At the r2SCAN level, MgZnNBr [Pna21] shows a formation energy per atom of -0.87 eV/atom.
At the r2SCAN+rVV10 level, VScSr2O6 [Fm-3m, no. 225] shows a formation energy per atom of -3.32 eV/atom.
At the r2SCAN level, Co2MgO4 [Fd-3m, no. 227] shows a formation energy per atom of -1.84 eV/atom.
According to r2SCAN, Co7TaTiHf5CaSb8 [R3m, no. 160] has a formation energy per atom of -0.66 eV/atom.
According to HSE06, BiLaO2Se [I4_1/amd, no. 141] has a formation energy per atom of -2.10 eV/atom.
At the PBEsol level, Mn5NiN5 [P4/mmm, no. 123] shows a formation energy per atom of -0.30 eV/atom.
According to r2SCAN+rVV10, PbTlF3 [Pm-3m, no. 221] has a formation energy per atom of -2.16 eV/atom.
At the r2SCAN level, VGaO4 [F-43m, no. 216] shows a formation energy per atom of -2.29 eV/atom.
At the r2SCAN level, Ga3Co8Fe4Ge [R-3m, no. 166] shows a formation energy per atom of -0.25 eV/atom.
At the HSE06+D3 level, WS2 [R3m, no. 160] shows a formation energy per atom of -0.91 eV/atom. In the lab, WS2 (P63/mmc) shows a formation enthalpy of -0.89619 eV/atom (298 K).
According to r2SCAN, SrLa2Nb2WO12 [P21/c] has a formation energy per atom of -3.23 eV/atom.
At the r2SCAN level, ZrBiSrCs3Te3 [P2_1, no. 4] shows a formation energy per atom of -1.17 eV/atom.
According to r2SCAN+U+rVV10, Ni2SiO6 [P-31m, no. 162] has a formation energy per atom of -1.28 eV/atom.
According to r2SCAN, Fe10MnTa9Sb10 [Pmm2, no. 25] has a formation energy per atom of -0.13 eV/atom.
At the HSE06 level, CsB2As4 [I222, no. 23] shows a formation energy per atom of -0.22 eV/atom.
At the r2SCAN level, VTaP4 [Pmc2_1, no. 26] shows a formation energy per atom of -0.61 eV/atom.
At the r2SCAN+U level, FeSn2SbO8 [Cmmm] shows a formation energy per atom of -1.82 eV/atom.
At the r2SCANh level, Nb3Ti4Bi2Na5O7F28 [P1, no. 1] shows a formation energy per atom of -3.25 eV/atom.
At the r2SCAN+rVV10 level, LaSr7O8 [Fm-3m, no. 225] shows a formation energy per atom of -3.03 eV/atom.
According to r2SCAN+U, NbCuO3 [C2/m, no. 12] has a formation energy per atom of -2.25 eV/atom.
According to PBE0, RaF2 [Fm-3m, no. 225] has a formation energy per atom of -3.94 eV/atom.
According to HSE06, ZnMnS2 [Pmc21] has a formation energy per atom of -1.08 eV/atom.
At the r2SCAN+rVV10 level, Sr2GeMoO6 [P4/mmm, no. 123] shows a formation energy per atom of -2.60 eV/atom.
According to r2SCAN, La6Sr21O26 [Fm-3m, no. 225] has a formation energy per atom of -2.88 eV/atom.
At the r2SCAN level, Cu2ZnMn5Te8 [P-4m2] shows a formation energy per atom of -0.42 eV/atom.
According to r2SCAN, HfCs2O3 [Cmcm, no. 63] has a formation energy per atom of -2.70 eV/atom.
According to r2SCAN, MoB3As5 [P3m1, no. 156] has a formation energy per atom of -0.13 eV/atom.
At the r2SCAN level, ZnBi3PbLi3Cl16 [P-4, no. 81] shows a formation energy per atom of -1.42 eV/atom.
At the r2SCAN level, Li5Si2B12 [Cmcm, no. 63] (non-spin-polarized) shows a formation energy per atom of -0.21 eV/atom.
At the r2SCAN level, Pt6HfSc [Fm-3m, no. 225] shows a formation energy per atom of -1.16 eV/atom.
At the HSE06 level, Mg2Pt3O8 [P63mc] shows a formation energy per atom of -1.21 eV/atom.
According to HSE06, ZnAlSiN3 [P21] has a formation energy per atom of -1.08 eV/atom.